Computed values

## amorphous ternary oxide containing indium and gallium in a mole ratio of 2 to 1, In atom (bonded to 6 O; to 5 O without the defect; 3.99 Å from the defect) at interstitial H (charge -1; as H on metal; nearest metals In at 1.8 Å, In at 2.0 Å, Ga at 2.4 Å, Ga at 3.3 Å and Ga at 3.6 Å)
DFT (r2SCAN) results
remark: such values missed their lab check, which had only other elements; a learned potential made the glass; usually not the lowest form at this charge
¹¹⁵In C_Q: 245 MHz
asymmetry parameter η of the electric field gradient tensor: 0.39

## amorphous oxide with a metal composition of In:Ga:Zn = 2:1:3, In atom (with a share of the trapped electrons; neighbours O at 2.14, 2.21, 2.33 and 2.36 Å; nearest metal Ga at 2.86 Å; 1.87 Å from the defect) at an O vacancy holding one H (charge -1; as H on metal; the missing O was bonded to 2 In and 1 Ga; nearest metals In at 1.9 Å, Ga at 1.9 Å, In at 2.4 Å, Zn at 2.6 Å and Zn at 3.3 Å)
LAK on r2SCAN geometries results
remark: such values missed their lab check, which had only other elements; a learned potential made the glass; it may ionize in a larger cell; metals trap two of the electrons, and in HSE06 such forms are almost never as stable as charge +1; the sign means little, as η is near 1
¹¹⁵In C_Q: -258 MHz
asymmetry parameter η of the electric field gradient tensor: 0.88

## amorphous oxide with a metal composition of In:Ga:Zn = 1:3:6, In atom (neighbours O at 2.10, 2.13, 2.17 and 2.20 Å; H at 1.87 Å; nearest metal Ga at 3.24 Å; 1.86 Å from the defect) at an O vacancy holding one H (charge +1; as H on metal; the missing O was bonded to 3 In and 1 Zn; nearest metals In at 2.2 Å, In at 2.5 Å, Zn at 2.5 Å, In at 2.5 Å and In at 3.0 Å)
HSE06 on r2SCAN geometries results
remark: such values missed their lab check, which had only other elements; a learned potential made the glass
¹¹⁵In C_Q: 183 MHz
asymmetry parameter η of the electric field gradient tensor: 0.82

## amorphous ternary oxide containing indium and zinc in a mole ratio of 1 to 2, In atom (bonded to 5 O and 1 H; to 6 O without the defect; 1.95 Å from the defect) at interstitial H (charge -1; as H on metal; nearest metals Zn at 1.7 Å, In at 2.0 Å, Zn at 2.7 Å, In at 2.8 Å and Zn at 2.9 Å)
LAK on r2SCAN geometries results
remark: such values missed their lab check, which had only other elements; a learned potential made the glass; usually not the lowest form at this charge; includes a lasting rearrangement of the glass
¹¹⁵In C_Q: 105 MHz